When PbSiSe₃ [R3m] (+1.6% biaxial strain in the (0001) plane) is calculated with r²SCAN, the electronic density of states near the Fermi level (within about 0.2 eV) is 0.244 states/eV per atom. When Nb₂TaZrN₄ [R3̄m] (at 12 GPa) is calculated with GGA-PBE, the electronic density of states near the Fermi level (within about 0.2 eV) is 0.375 states/eV per atom. We ran GGA-PBEsol on Rh₂LaGe₂ [I4/mmm] and found that its electronic density of states near the Fermi level (within about 0.2 eV) is 0.529 states/eV per atom, its Drude plasma energy ħω_p averaged over directions is 3.978 eV, its in-plane Drude plasma frequency is 3.196 eV, its intraband plasma frequency ω_p (E ∥ c) is 5.201 eV, its direction-averaged resistivity scaling figure of merit (ρ_0λ) is 15.51 10⁻¹⁶ Ω m² and its ρλ figure of merit for basal-plane transport is 21.15 10⁻¹⁶ Ω m². We ran LAK on VTiO₄ [I4̄m2] (-3% biaxial strain in the (110) plane) and found that its electronic density of states near the Fermi level (within about 0.2 eV) is 0.519 states/eV per atom, its spin polarization near E_F is 100 % and its largest single-site spin moment (m_max) is 1.048 μB. When Ti2HgN2 [P4mm] is calculated with PW91, the electronic density of states near the Fermi level (within about 0.2 eV) is 0.523 states/eV per atom. When HfWTi2Si4 [Pm] (+1% uniaxial strain along [010]) is calculated with GGA-PBE, the electronic density of states near the Fermi level (within about 0.2 eV) is 0.577 states/eV per atom. We ran GGA-PBE on Ir₆ReV [P6̄m2] (+1.5% biaxial strain in the (10-10) plane, other dimensions held) and found that its electronic density of states near the Fermi level (within about 0.2 eV) is 0.709 states/eV per atom, its strain energy is 15.83 meV atom⁻¹ and its direction-averaged in-plane stress σ_ip (positive for tension) is 11.49 GPa. We ran r²SCAN on AlCo [Pmm2] (started as Pmm2) and found that its electronic density of states near the Fermi level (within about 0.2 eV) is 0.507 states/eV per atom, its spin polarization near E_F is -33.39 % and its largest single-site spin moment (m_max) is 1.673 μB. When TiHfSi₂ [P2₁/m] is calculated with DFT-LDA, the electronic density of states near the Fermi level (within about 0.2 eV) is 0.278 states/eV per atom. When CrNbZrN₃ [Imm2] (-2.25% biaxial strain in the (001) plane) is calculated with GGA-PBEsol, the electronic density of states near the Fermi level (within about 0.2 eV) is 0.454 states/eV per atom, the spin polarization near E_F is 6.10 %, the largest single-site spin moment (m_max) is 2.197 μB, the strain energy is 18.11 meV atom⁻¹ and the direction-averaged in-plane stress σ_ip (positive for tension) is -12.46 GPa. When PdPtGeSi [Pmc2₁] (+1.6% uniaxial strain along [001]) is calculated with SCAN, the electronic density of states near the Fermi level (within about 0.2 eV) is 0.236 states/eV per atom. When CrN [P6̄m2] (+2.4% biaxial strain in the (11-20) plane, other dimensions held) is calculated with TPSS, the electronic density of states near the Fermi level (within about 0.2 eV) is 0.759 states/eV per atom and the Fermi velocity averaged over the Fermi surface is 3.153 10⁵ m/s.